{"compound": "skutterudite iridium triphosphide(310) slab", "space_group": "Im-3", "system": "outermost layer P (out of 3 P), subsurface 2 Ir, from the bulk band edges", "method": "r2SCAN", "ionization potential [eV]": 4.27}
{"compound": "BaRh2Si9(021) slab", "space_group": "C2/c", "system": "outermost layer Si, subsurface BaRh", "method": "r2SCAN", "tensile surface stress averaged over directions [N/m]": 0.6}
{"compound": "SrPtIn2(001) slab", "space_group": "Cmcm", "system": "outermost layer In, subsurface SrPt", "method": "r2SCAN", "work function [eV]": 3.98}
{"compound": "topaz-type Al2GeO4F2(100) slab", "system": "outermost layer a half layer of O2F4, subsurface 2 Al, from the bulk band edges", "method": "r2SCAN", "electron affinity [eV]": 5.15}
{"compound": "Y3IrO6", "space_group": "R-3", "system": "Y interstitial (Y_i)", "method": "r2SCAN with HSE06 band edges", "transition level above valence band (+3/+2) [eV]": 0.18, "transition level below conduction band (+3/+2) [eV]": 3.67, "transition level above valence band (+2/+1) [eV]": 0.64, "transition level below conduction band (+2/+1) [eV]": 3.21, "transition level above valence band (+1/0) [eV]": 0.89, "transition level below conduction band (+1/0) [eV]": 2.96}
{"compound": "Al2.5In1.5C3", "space_group": "R-3m", "system": "disordered solid solution", "method": "HSE06", "calculated band gap [eV]": 1.74}
{"compound": "Sc11Nb3O24", "space_group": "P1", "system": "Nb interstitial (Nb_i)", "method": "HSE06", "remark": "further charges may be stable", "transition level above valence band (+5/+4) [eV]": 2.94, "transition level below conduction band (+5/+4) [eV]": 1.86, "transition level above valence band (+4/+3) [eV]": 3.25, "transition level below conduction band (+4/+3) [eV]": 1.55, "transition level above valence band (+3/+2) [eV]": 3.71, "transition level below conduction band (+3/+2) [eV]": 1.09}
{"compound": "SrIn2O4", "space_group": "Pnma", "system": "O vacancy, site 4c at 0.48 0.25 0.28", "method": "HSE06", "remark": "further charges may be stable", "transition level above valence band (+2/+1) [eV]": 2.62, "transition level below conduction band (+2/+1) [eV]": 0.87, "transition level above valence band (+1/0) [eV]": 2.77, "transition level below conduction band (+1/0) [eV]": 0.71}
{"compound": "scandium triiodide", "space_group": "R-3", "system": "Sc interstitial (Sc_i)", "method": "r2SCAN+rVV10 with HSE06 band edges", "remark": "further charges may be stable", "zero phonon line (electron capture at charge +3) [eV]": 1.64, "relaxation energy (electron capture at charge +3) [eV]": 0.15, "mean phonon energy (electron capture at charge +3) [meV]": 23, "lower bound on the Huang Rhys factor (electron capture at charge +3)": 6.5, "classical barrier to nonradiative capture (electron capture at charge +3) [eV]": 3.82, "emission peak if radiative (electron capture at charge +3) [eV]": 1.50}
{"compound": "Li4Sr3Si2N6(11-1) slab", "space_group": "C2/m", "system": "outermost layer Li, subsurface LiSrN", "method": "r2SCAN", "surface energy [J/m²]": 0.94}
{"compound": "NiAs-type vanadium monophosphide(0001) slab", "system": "outermost layer a half layer of P, subsurface V", "method": "r2SCAN", "work function [eV]": 5.20}
{"compound": "monostrontium ruthenate(10-11) slab", "space_group": "R-3c", "system": "outermost layer a half layer of SrO, subsurface O", "method": "r2SCAN", "surface energy [J/m²]": 1.65}